Computed values

According to r2SCAN+rVV10, N/Ag(111) with 3.5 N atoms nm⁻² adsorbed on the originally clean surface (surface unit cell of 0.86 nm²) (remark: a rebuilt layer, which a real surface needn't reach; from a provisional projection) has a mean ICOHP per N-Ag bond, added N with 4 Ag neighbors of -2.40 eV and an average covalent bond order ICOBI between N and Ag for newly added N bonded to 4 Ag of 0.37.